Calculated properties

HfLi7NaO6 (P1, #1) | WC (remark: doubtful: it includes the strain energy of another functional's geometry) | energy of mixing from Li8HfO6 and Na8HfO6 in the R-3 structure: 37.86 meV/atom
Na6Li2HfO6 (P1) | SevenNet-0 (machine-learned potential) (remark: doubtful: the cell and its end members may not have kept one structure) | energy of mixing from Li8HfO6 and Na8HfO6 in the R-3 structure: -8.681 meV/atom